## BaAl2Se4 (Cccm), at 300 K
r2SCAN+rVV10 results
κL,a: 4.3 W/(m·K)
κ_lat (b axis): 2.0 W/(m·K)
κ_lat (c axis): 1.6 W/(m·K)

## Ni2MnPtO8 (P2/m), at 300 kelvin
r2SCAN+U results
remark: metallic, and in good metals electrons carry most of the heat; the lattice part leaves out scattering by electrons, so may be too high
κL,a: 14 W/(m·K)
κ_lat (b axis): 22 W/(m·K)
κ_lat (c axis): 16 W/(m·K)

## ZnAlCr4S8 (F-43m), at 600 kelvin
DFT-r2SCAN results
remark: metallic, and in good metals electrons carry most of the heat; the lattice part leaves out scattering by electrons, so may be too high
lattice component of thermal conductivity (κl): 6.1 W/(m·K)
isotopically pure κph: 6.2 W/(m·K)
lattice thermal conductivity at a grain size of 100 nm: 3.6 W/(m·K)
thermal diffusivity of the lattice: 2.7 mm²/s
CV: 2.24 MJ/(m³ K)
heat-capacity-weighted mean anharmonic linewidth relative to frequency (%): 2.1

## SrCaO2 (R-3m), at 300 kelvin
DFT-r2SCAN results
κL,a: 8.6 W/(m·K)
κ_lat (b axis): 8.6 W/(m·K)
κ_lat (c axis): 8.4 W/(m·K)

## SrCaAs2 (P-62m), at 600 kelvin
r2SCAN+rVV10 results
lattice component of thermal conductivity (κl): 2.1 W/(m·K)
isotopically pure κph: 2.1 W/(m·K)
lattice thermal conductivity at a grain size of 100 nm: 1.5 W/(m·K)
thermal diffusivity of the lattice: 1.4 mm²/s
CV: 1.45 MJ/(m³ K)
heat-capacity-weighted mean anharmonic linewidth relative to frequency (%): 3.5

## β-zirconium nitride iodide, at 300 kelvin
r2SCAN+rVV10 results
lattice component of thermal conductivity (κl): 11 W/(m·K)
isotopically pure κph: 11 W/(m·K)
lattice thermal conductivity at a grain size of 100 nm: 6.4 W/(m·K)
thermal diffusivity of the lattice: 6.7 mm²/s
CV: 1.65 MJ/(m³ K)
heat-capacity-weighted mean anharmonic linewidth relative to frequency (%): 1.3

## Ca4P2Te (Fd-3m), at 300 kelvin
r2SCAN+rVV10 results
lattice component of thermal conductivity (κl): 3.4 W/(m·K)
isotopically pure κph: 3.5 W/(m·K)
lattice thermal conductivity at a grain size of 100 nm: 2.4 W/(m·K)
thermal diffusivity of the lattice: 2.9 mm²/s
CV: 1.17 MJ/(m³ K)
heat-capacity-weighted mean anharmonic linewidth relative to frequency (%): 1.6

## Sc6WO12 (R-3), at 300 kelvin
DFT-r2SCAN results
κL,a: 5.5 W/(m·K)
κ_lat (b axis): 5.5 W/(m·K)
κ_lat (c axis): 7.1 W/(m·K)

## CoAl4B2O10 (P21/c), at 600 kelvin
r2SCAN+U results
κL,a: 5.6 W/(m·K)
κ_lat (b axis): 7.1 W/(m·K)
κ_lat (c axis): 5.3 W/(m·K)

## NaSr3RuO6 (R-3c), at 600 kelvin
DFT-r2SCAN results
κL,a: 2.5 W/(m·K)
κ_lat (b axis): 2.5 W/(m·K)
κ_lat (c axis): 2.7 W/(m·K)

## BaLa2MnS5 (I4/mcm), at 300 kelvin
DFT-r2SCAN results
lattice component of thermal conductivity (κl): 1.3 W/(m·K)
isotopically pure κph: 1.3 W/(m·K)
lattice thermal conductivity at a grain size of 100 nm: 1.1 W/(m·K)
thermal diffusivity of the lattice: 0.83 mm²/s
CV: 1.57 MJ/(m³ K)
heat-capacity-weighted mean anharmonic linewidth relative to frequency (%): 3.5

## SbSe2 (C2/m), at 300 kelvin
r2SCAN+rVV10 results
κL,a: 0.89 W/(m·K)
κ_lat (b axis): 2.9 W/(m·K)
κ_lat (c axis): 1.1 W/(m·K)